{"formula": "U₂Y₃O₁₀", "sg": "C2/m", "xc": "r2SCAN+U", "remark": "the crystal is unstable", "energy required to liberate one O₂ molecule [eV per molecule]": 2.99}
{"formula": "NbTiBiO₆", "sg": "P1", "xc": "r2SCAN+U", "remark": "the crystal is unstable", "energy required to liberate one O₂ molecule [eV per molecule]": 5.10}
{"formula": "Ir₂NiBa₃O₉", "sg": "P6₃/mmc", "xc": "r²SCAN", "remark": "the crystal is unstable", "energy required to liberate one O₂ molecule [eV per molecule]": 1.55}
{"formula": "IrSrO₃", "sg": "Cmcm", "case": "species: O2", "xc": "r²SCAN", "energy required to liberate one O₂ molecule [eV per molecule]": 3.04, "mass of O₂ liberated in step 1 per unit mass of starting material [%]": 4.2}
{"formula": "cristobalite-type BAsO₄", "xc": "HSE06", "energy required to liberate one O₂ molecule [eV per molecule]": 2.71, "mass of O₂ liberated in step 1 per unit mass of starting material [%]": 10.7}
{"formula": "cubic BaSnO3", "sg": "Pm-3m", "xc": "HSE06", "energy required to liberate one O₂ molecule [eV per molecule]": 5.66, "mass of O₂ liberated in step 1 per unit mass of starting material [%]": 2.6}
{"formula": "ZnAg₂SiO₄", "sg": "Pc", "case": "species: O2", "xc": "r2SCAN+rVV10", "energy required to liberate one O₂ molecule [eV per molecule]": 0.74, "mass of O₂ liberated in step 1 per unit mass of starting material [%]": 1.7}
{"formula": "MgAg₂SiO₄", "sg": "Pc", "xc": "HSE06", "remark": "the crystal is unstable", "energy required to liberate one O₂ molecule [eV per molecule]": 0.15}